First-principles data

Task: estimate the transition-state theory on r²SCAN+rVV10 (no better than guessing on published processes) result for the initial uptake of MoO2Cl2 after the inhibitor acetylacetone (enol) (100 Pa; a layer with a one-molecule gap in each cell wherever it stays) on bare Ru(0001) versus amorphous HfO2 with 6.7 OH per nm² (precursor at 10 Pa) (remark: this method missed its lab check on sticking probabilities; first steps on ideal surfaces, not a film's selectivity; one patch of a glass that a learned potential made; this approach missed its lab check on selectivity; uptake on HfO2 is rough; uptake on Ru(0001) may be too high).
Answer: log10 uptake rate on Ru(0001) minus log10 uptake rate on HfO2 at 250 °C 0.0 and log10 uptake rate on Ru(0001) minus log10 uptake rate on HfO2 at 400 °C 0.1